Simulation summary

| Formula | Symmetry | System | Theory | Remark | Result |
|---|---|---|---|---|---|
| gaseous MoCl3(NH2) | - | name: amidotrichloromolybdenum | G0W0@ωB97X-D3(BJ)//ωB97X-D3(BJ) | not checked against measurements | binding energy of the occupied level numbered 13 from the HOMO, degenerate sets counted once 13.7 eV; binding energy of the occupied level numbered 14 from the HOMO, degenerate sets counted once 15.1 eV; binding energy of the occupied level numbered 15 from the HOMO, degenerate sets counted once 17.8 eV; binding energy of the occupied level numbered 16 from the HOMO, degenerate sets counted once 24.6 eV; binding energy of the occupied level numbered 17 from the HOMO, degenerate sets counted once 27.2 eV |
| SrF2 | Fm-3m, cubic | fluorite-type structure, in tension along [111], other stresses relaxed | DFT-r2SCAN | - | min. Sr-F distance at max. stress (neighbors defined at zero strain) 2.48 Å; d_max(Sr–F) at peak stress over pairs that are neighbors at zero strain 2.87 Å; d_min(F–F) at peak stress (neighbor pairs of the unstrained lattice) 2.97 Å; max. F-F interatomic distance at max. stress (zero-strain neighbor list) 3.00 Å |
| single Mo adatom on Al(111) with Ti in a quarter of its top layer | - | - | transition-state theory on PBEsol with r²SCAN+rVV10's prefactor | not checked against measurements; the added element's arrangement is assumed | single-path hopping rate in the most favourable direction at 25 °C 7.3e-05 s⁻¹; single-path hopping rate in the most favourable direction at 100 °C 0.17 s⁻¹; single-path hopping rate in the most favourable direction at 250 °C 1100 s⁻¹; single-path hopping rate in the most favourable direction at 400 °C 150000 s⁻¹ |
| HfSiO4 | I41/amd | F on O's site next to F on O's site, charge +1, spin 1/2, about C2 symmetry, nucleus: O with 1 Si at 1.63 Å and 2 Hf at 2.12 to 2.26 Å, 3.49 Å from the atom with the most spin, mean of 2 alike | r²SCAN on HSE06 geometries | this charge is never the stable one | nuclear quadrupole coupling constant of ¹⁷O -2.68 MHz; atomic spin population (Voronoi partitioning) 0.003 electrons |
| SiMe4 adsorbed on bare Cu(100) | - | coverage 0.99 per nm², intact | rev-vdW-DF2 | the same calculation in r2SCAN+rVV10 missed its lab check | adsorption energy E_ads (negative = exothermic) -0.39 eV |
| indium gallium oxide (amorphous, 3 In per 1 Ga) | - | O atom (neighbours Ga at 1.96 Å (which has 5 O), In at 2.22 Å (4 O), In at 2.25 Å (6 O), In at 2.27 Å (5 O); 2.55 Å from the defect) at an O vacancy holding one H (charge -1; as H on metal; the missing O was bonded to 3 In and 1 Ga; nearest metals In at 2.1 Å, In at 2.2 Å, Ga at 2.5 Å, In at 2.7 Å and In at 3.6 Å) | r²SCAN ΔSCF | not checked against measurements; a learned potential made the glass; it may ionize in a larger cell; metals trap two of the electrons, and in HSE06 such forms are almost never as stable as charge +1; without the cell's charged background, about 0.2 eV higher per unit of positive charge | O 1s binding energy relative to the average for oxygen in the defect-free film 0.41 eV |
| tetragonal P42/nmc Hf0.5Zr0.5O2 | - | clamped to the polar phase's (101) plane at -1% biaxial strain, in its own lowest orientation, one quasi-random Hf16Zr16O64 cell | HSE06 on r²SCAN+rVV10 geometries | the same calculation in r2SCAN+rVV10 missed its lab check | total energy relative to the ferroelectric orthorhombic (Pca2_1) film 55.1 meV per formula unit |
| TaN(11-20) surface | P-6m2, hexagonal | WC-type structure, 16.1 Å slab, with a stepped cut in a cell of 2.88 × 10.17 Å, on one of the slab's two faces, for the N atom 0.01 Å below the outermost atom | DFT-r2SCAN | r2SCAN probably overstates the clean faces' magnetism | partial charge from Bader analysis -1.69 e; closest N-Ta contact 2.079 Å; on-site magnetic moment m 0.02 μB |
| MgO | Fm-3m | B on Mg's site, charge 0, C3v symmetry, local vibrational mode: the 2nd highest of 2, 2-fold degenerate | HSE06 at r²SCAN's lattice | its lab check passed, but had no case like this | ν_harm 798 cm^-1 |
| gallium zinc oxide (amorphous, 5 Ga per 1 Zn) | - | O atom (bonded to 2 Ga and 1 Zn at 1.83 to 2.01 Å), defect-free, quenched sample 7 | HSE06 on r²SCAN geometries | such values missed their lab check; a learned potential made the glass | ¹⁷O quadrupole coupling C_Q (eQV_zz/h) 6.48 MHz |
| indium gallium oxide (amorphous, 2 In per 1 Ga) | - | O atom (bonded to 3 In and 1 Ga; to 3 In without the defect; 3.60 Å from the defect) at an O vacancy holding one H (charge -1; as H on metal; the missing O was bonded to 2 In and 1 Ga; nearest metals Ga at 1.6 Å, In at 1.9 Å, In at 2.4 Å, In at 3.1 Å and Ga at 3.1 Å) | LAK on r²SCAN geometries | such values missed their lab check; a learned potential made the glass; metals trap two of the electrons, and in HSE06 such forms are almost never as stable as charge +1 | ¹⁷O quadrupole coupling C_Q (eQV_zz/h) 2.11 MHz |
| additional Cl atom in a-Ru72B28 | - | mean over cells, without zero-point energy | PBEsol on rescaled r²SCAN geometries | not checked against measurements; a most stable site has a host atom moved to another place, and a lower one may have been missed; a site's energy may be too low, if the glass itself settled; a cell of the glass isn't fully settled; a learned potential made the glass | dissolution energy per atom from gaseous Cl2 at the most stable site 1.71 eV |
| N_O-H complex near the a-HfO2/a-In2O3 interface | - | 5.5 Å into the amorphous In2O3 from interface 1 | DFT-HSE06 | one site in one model; includes a wider rearrangement of the stack; an unsure charge correction; the passivant doesn't stay bonded at the defect; not checked against measurements | energy required to remove the H atom to a free neutral atom at fixed defect charge +4 2.22 eV; H binding energy with EF at the valence band edge of a-In2O3 (free-atom reference, positive = bound) 5.99 eV; Eb(H) at EF = midgap of a-In2O3 (vs. free H atom, Eb > 0 means bound) 4.97 eV; E_bind of H (isolated-atom reference, positive = stable against loss of the atom), EF at the amorphous In2O3 CBM 3.95 eV |
| PtSSe on PtSe2 with the Se plane at the interface (Se-Pt-S upward), AbC CbA stacking | - | sites lettered from the bottom, anions in capitals, strained to a common lattice | rev-vdW-DF2 | not checked against measurements; sensitive to the choice of valence shells | stacking energy with respect to AbC AcB 113.90 meV per unit cell; interlayer spacing d (between the facing atomic planes) 3.769 Å |
| initially bare TiN(100), then modified (added H: 22.4 per nm²) | - | recoil ejection of NH3 from the surface, kick along the outward normal to the group NH3 as a whole, which has 1 N-Ti bond to the surface and whose N lies 0.64 Å below the highest atom, 0.71 nm² cell at 0 K, one trajectory after a recoil of 1.163 eV | r²SCAN molecular dynamics | may be off, as the trajectory didn't conserve energy well | increase in potential energy at t = 14.8 fs 0.36 eV; increase in potential energy at t = 34.3 fs 0.74 eV; increase in potential energy at t = 59.8 fs 0.85 eV; increase in potential energy at t = 88.3 fs 0.86 eV; increase in potential energy at t = 119.8 fs 0.93 eV |
| otherwise hydrogen-saturated 2×1 silicon (001) surface | - | band of the O-H stretch of OH bonded to Si (one mode per cell) at the reacting site after the step H2O(g) → OH* + H* (at the two atoms of one dimer (bare Si and bare Ge)), 2.4 nm² cell | rev-vdW-DF2 | not checked against measurements; the product may have lower forms | infrared band strength per cell for out-of-plane polarisation 5.6 km/mol |
| α-cristobalite SiO2(101) with a single-silanol density of 4.9 nm⁻² | - | band of the Si-O stretch of OH bonded to Hf and Si (one mode per cell) at the reacting site after the step O-HfBr3* + H2S → O-HfBr2(SH)* + HBr (earlier: HfBr4 binds at O-H and loses Br as HBr), 1.6 nm² cell | r²SCAN+rVV10 | the product may have lower forms | ⟨d⟩ of the stretching bonds 1.678 Å; axial component of the bond's Cartesian interatomic force constant 18.3 eV/Å² |
| galena (PbS) | - | substitutional Li impurity at the Pb site, with the pure elements as reservoirs | DFT-HSE06 | not checked against measurements | defect formation energy E^f for a mid-gap Fermi level -1.15 eV; energetically most favorable charge state, Fermi level halfway between VBM and CBM -1 e; defect formation energy of the -1 charge state for EF at the valence band edge -0.75 eV |
| AlRu | Pm-3m, cubic | Ti randomly substituted for Al, 6.1 per 100 lattice sites, or 12% of the Al sites | DFT-PBEsol | - | mass density 8.14 g/cm3; relative volume difference from the pristine crystal with the same number of sites (uncertain by 0.5 percentage points or more) 1.1 % |
| C_O-F complex near the a-Al2O3/a-InGaZnO4 interface | - | 1.2 Å into the amorphous InGaZnO4 from interface 1 | HISS | one site in one model; a metastable level in HSE06; a nearby site is lower; a lower state of another sort isn't counted; includes a wider rearrangement of the stack; the same calculation in HSE06 missed its lab check | +4/+3 CTL referenced to the VBM of amorphous InGaZnO4 1.32 eV |
| dissociation of adsorbed CHCCHCHCHCCH into adsorbed CHCCHCHCHCC and H on Rh(100) | - | - | rev-vdW-DF2 | this method missed its lab check | intrinsic activation energy of the surface step, from the adsorbed reactant 0.88 eV |
| aminated monoclinic HfO2(001), with 3.8 bridging NH2 and 3.8 bridging OH per nm² | - | band of the bend of OH bonded to two Hf (the 3rd highest in wavenumber of 3 such; 2 modes per cell) at the reacting site after the step N-H* + HfCl4 → N-HfCl3* + HCl, 1.1 nm² cell | r²SCAN+rVV10 | such values missed their lab check in r2SCAN+rVV10; the product may have lower forms | harmonic band position averaged over modes with intensities as weights 875 cm^-1; harmonic vibrational frequency upon H-to-D isotopic substitution 641 cm^-1 |
| dissociation step H2(a) → 2 H(a) over Ir(111) with an adlayer of 7.8 NH per nm² | - | 1.03 nm² cell | harmonic transition-state theory on RPBE//rev-vdW-DF2 | the layer has a lower arrangement that the search missed; the barrier may be too high, as the path starts above the reactants' lowest state; counts from the reactant's rearranged layer; the top may be too high, as its layer is in a higher form than the reactant's; the saddle is mainly another motion than the bond's breaking | log₁₀ of the reaction probability per gas-surface collision at 300 °C, without blocking by the layer -5.9 |
| near-interface Si dangling bond (back bonds: 2 Si, 1 O) in HfSiO4 on Si(001) | - | 0.7 Å into the Si from interface 1, the upper (001) face of Si against HfSiO4, total charge 0, reaction: Si• + H2O → Si-OH + H | DFT-r2SCAN | one path at one site in one model; the start was held apart, and is no minimum; the released atom ends up bonded, not free; the path dips below its start; not checked against measurements | energy of the final state relative to the initial state -0.81 eV |